DFT results

[r2SCAN+rVV10] Zn4 cluster on Mo(110), lowest-energy 3D or upright configuration: minimum Zn-Zn interatomic distance in the cluster = 2.51 Å, shortest distance to a surface Mo atom = 2.62 Å, Q_Bader of the cluster = -0.37 e, net spin magnetization of the cluster by Hirshfeld partitioning = 0.0 μB, energy to detach the cluster from the support with its shape held frozen (positive if bound) = 6.04 eV